Calculated properties

Within PBEsol, Cu5Ni [No. 12] ((001) biaxial strain, ε∥ = -2.25%, ε⊥ = 0) is found to have a mean NN distance of 2.445 Å, a shortest bond length from Ni to its first coordination sphere of 2.450 Å and a longest Ni–X distance (X = first-shell neighbor) of 2.496 Å. Within PET-MAD-S 1.6 (machine-learned potential), C7Si5 [No. 5] is found to have a bulk modulus B of 236 GPa. tetragonal hafnium(IV) oxide (ε_[100] = -1.5%, uniaxial) was studied in PBE, where its unit cell dimension c equals 5.273 Å, its calculated density equals 10.26 g/cm^3, its mean NN distance equals 2.063 Å, its shortest bond length from Hf to its first coordination sphere equals 2.055 Å, its longest Hf–X distance (X = first-shell neighbor) equals 2.078 Å and its avg. transverse strain εT equals 0.563 %. Measurements on unstrained HfO2 (phase not stated) find a density of 10.2 g/cm³. NaCl-type gadolinium monobismuthide ((111) biaxial strain, ε∥ = +1.6%, ε⊥ = 0) was studied in PBEsol (remark: doubtful: the average over energy may be far from the value at the Fermi level itself, and can even change the other way), where its near-Fermi-level density of states (DOS, window half-width ≈ 0.2 eV) equals 0.238 states/eV per atom, its mean magnitude of the group velocity on the Fermi surface equals 3.097 10⁵ m/s and its spin polarization around the Fermi energy equals -29.06 %. Within revPBE, NbW [No. 65] is found to have a transverse elastic wave velocity in the polycrystal of 2.373 km s⁻¹ and an elastic-constant Debye temperature TD of 308.1 K. Within PBEsol, O8SiSn3 [No. 148] is found to have an E_form of -1.88 eV/atom. Within GFN1-xTB (tight binding), C8Si7Sn [No. 156] (ε_[11-20] = +1.5%, uniaxial) is found to have an E_strain of 2.748 meV/atom and a uniaxial stress (tension positive) of 5.080 GPa. LiNbO3-type magnesium metasilicate (biaxially strained by -2.4% in the (0001) plane) was studied in WC, where its hole eff. mass (directional harmonic avg.) equals 1.659 m₀. Within r2SCAN, FeGaO3 [No. 161] (constrained to the InFeO3 lattice) is found to have a mean NN distance of 2.023 Å and a ⟨d⟩ from the Ga site to its 6 NNs of 2.107 Å. Within LDA, spinel cadmium aluminum oxide (ε_[001] = -0.8%, uniaxial) (remark: doubtful) is found to have a hole eff. mass (directional harmonic avg.) of 0.720 m₀. KSnI2Br [Amm2] (at 1.5 GPa) was studied in LDA (remark: doubtful: the gap is so narrow that the bands may be crossed or inverted), where its calculated electronic band gap equals 0.13 eV. CdO4Zn3 [No. 156] (ε_[0001] = +4.5%, uniaxial) was studied in LDA, where its lowest zone-center optical phonon frequency (negative if imaginary) equals 45.36 cm-1. Within SevenNet-0 (machine-learned potential), CuAu-I-type MnPd (remark: not the ground state) is found to have a bulk modulus B of 132 GPa. C2PbSi2Sn [No. 156] was studied in SevenNet-l3i5 (machine-learned potential) (remark: without LO-TO splitting), where its maximum zone-center phonon frequency (no LO-TO splitting) equals 803 cm-1. CHf2N2Ti [No. 44] (biaxially strained by +1.5% in the (001) plane) was studied in r2SCAN, where its lattice parameter a equals 3.209 Å, its length of lattice vector b equals 4.557 Å, its unit cell dimension c equals 9.402 Å, its calculated density equals 10.75 g/cm^3, its mean NN distance equals 2.220 Å and its shortest bond length from N to its first coordination sphere equals 2.226 Å. Within PET-OMAD-S (machine-learned potential), PdPt3Si4 [No. 6] (remark: without LO-TO splitting) is found to have a maximum zone-center phonon frequency (no LO-TO splitting) of 407 cm-1.